Computed values

| Compound | Symmetry | Functional | Result |
|---|---|---|---|
| InAgAu2Y3Mg2 | No. 38 | PBEsol | atomic volume 22.2 Å^3/atom |
| Au-Ag-Zn compound Au3Ag7Zn | No. 143 | r2SCAN | cell parameter a 5.757 Å; c-axis length 6.888 Å |